[r²SCAN] Hf2CrAl3 (space group R-3m): magnitude of m_s(Hf) with SOC = 0.40 μ_B, magnitude of m_s(Cr) with SOC = 2.84 μ_B
[r²SCAN] Hf2NbZn3 (space group P4/mmm): magnitude of m_s(Nb) with SOC = 0.33 μ_B
[r²SCAN+rVV10] zinc vanadium telluride ZnV2Te4 (space group I4_1/amd, no. 141): magnitude of m_s(V) with SOC = 2.11 μ_B, total spin mag. moment incl. SO coupling = 4.10 μB per formula unit
[r²SCAN+rVV10] Rb2TcI4Cl2 (space group C2/m, no. 12): magnitude of m_s(Tc) with SOC = 2.07 μ_B
[r²SCAN+U] barium iron platinum oxide Ba2FePtO6 (space group R-3m, no. 166): magnitude of m_s(Fe) with SOC = 3.82 μ_B, total spin mag. moment incl. SO coupling = 0.66 μB per formula unit
[r²SCAN] V-W-Mn-Co compound VWMnCo9 (space group R3m, no. 160): magnitude of m_s(V) with SOC = 1.51 μ_B, magnitude of m_s(W) with SOC = 0.36 μ_B, magnitude of m_s(Mn) with SOC = 3.48 μ_B, total spin mag. moment incl. SO coupling = 13.08 μB per formula unit
[r²SCAN] lithium chromium uranium selenide Li2CrUSe4 (space group P2/m, no. 10): magnitude of m_s(Cr) with SOC = 3.46 μ_B, magnitude of m_s(U) with SOC = 2.12 μ_B, total spin mag. moment incl. SO coupling = 5.90 μB per formula unit
[r²SCAN] Hf-Co-Pt compound HfCoPt2 (space group P4/mmm, no. 123): magnitude of m_s(Co) with SOC = 1.59 μ_B
[r²SCAN+U+rVV10] MnGeI4 (space group C2/m): magnitude of m_s(Mn) with SOC = 4.63 μ_B
[r²SCAN] ZnPtSbO6 (space group P-31c, no. 163): magnitude of m_s(Pt) with SOC = 0.13 μ_B, total spin mag. moment incl. SO coupling = 0.56 μB per formula unit
[r²SCAN] radium osmium fluoride RaOsF6 (space group R-3m, no. 166): magnitude of m_s(Os) with SOC = 0.94 μ_B, total spin mag. moment incl. SO coupling = 1.86 μB per formula unit
[r²SCAN] Fe-Pd-Pt compound FePd12Pt3 (space group P4/mmm, no. 123): magnitude of m_s(Fe) with SOC = 3.57 μ_B, magnitude of m_s(Pt) with SOC = 0.17 μ_B, total spin mag. moment incl. SO coupling = 6.83 μB per formula unit
[r²SCAN] tantalum niobium selenide TaNb3Se6 (space group P6_322, no. 182): magnitude of m_s(Ta) with SOC = 0.95 μ_B
[r²SCAN] AgMoTeO6 (space group P-31c): magnitude of m_s(Mo) with SOC = 0.42 μ_B
[r²SCAN] cerium thorium sulfide CeTh5S6 (space group C2/m, no. 12): magnitude of m_s(Ce) with SOC = 0.89 μ_B, total spin mag. moment incl. SO coupling = 0.95 μB per formula unit
[r²SCAN] Ti2Co2Pt2ZnAl (space group P-4m2): magnitude of m_s(Co) with SOC = 1.66 μ_B